Within DFT-HSE06, a substitutional Au dopant in diamond cubic Si (charge +1, spin 1, about Cs symmetry, nucleus: Au with 4 Si at 2.44 to 2.47 Å, part of the defect and with the most spin) (remark: transition-metal guests' couplings missed their lab check; the ground state is unsure; the orbital term is left out, and may be large) is found to have a smallest-magnitude principal value of the ¹⁹⁷Au hyperfine tensor of -32.0 MHz, an intermediate-magnitude principal value of the ¹⁹⁷Au hyperfine tensor of -33.8 MHz, an A(¹⁹⁷Au) principal value (largest in magnitude) of -60.0 MHz and a core-polarization part of the isotropic ¹⁹⁷Au hyperfine coupling of -2.66 MHz. Interstitial Au in beta-Si3N4 [P63/m] (charge 0, spin 1/2, about C3h symmetry, nucleus: Au with 9 N at 2.54 to 2.88 Å and 3 Si at 2.70 Å, part of the defect and with the most spin) was studied in DFT-HSE06 (remark: transition-metal guests' couplings missed their lab check), where its smallest-magnitude principal value of the ¹⁹⁷Au hyperfine tensor equals 2561 MHz, its intermediate-magnitude principal value of the ¹⁹⁷Au hyperfine tensor equals 2561 MHz, its A(¹⁹⁷Au) principal value (largest in magnitude) equals 2564 MHz and its core-polarization part of the isotropic ¹⁹⁷Au hyperfine coupling equals 13.2 MHz.